Computed values

Q: What does HSE06 (partly with r2SCAN force constants) + T-matrix and Boltzmann transport give for Co on Al's site in wurtzite AlN (P63mc) (charge +1, 5 unpaired electrons, no free-carrier scattering, averaged over directions) (remark: the same calculation in r2SCAN missed its lab check on dopants that give free carriers; the defect's scattering is probably a little low; leaves out scattering by the defect's spin or reorientation)?
A: The defect concentration for a 10% reduction in lattice thermal conductivity at room temperature is 9.3e+18 per cm³ and the defect concentration for a 50% reduction in lattice thermal conductivity at room temperature is 1.4e+20 per cm³.